First-principles data

Calculations on TaAl3 (space group I4/mmm) (D022 structure, in uniaxial strain normal to (110), lateral lattice held) with GGA-PBEsol (remark: not checked against measurements) yield an ideal strength under uniaxial strain (first maximum of the true stress) of 26.0 GPa and an engineering strain corresponding to the ideal tensile strength of 21 %.

Calculations on ZnO (space group P63mc) (wurtzite structure, in uniaxial strain normal to (11-20), lateral lattice held) with HSE06 on r2SCAN geometries (remark: not checked against measurements; in r2SCAN an instability sets in before the peak) yield an ideal strength under uniaxial strain (estimated at the r2SCAN peak strain) of 26.6 GPa.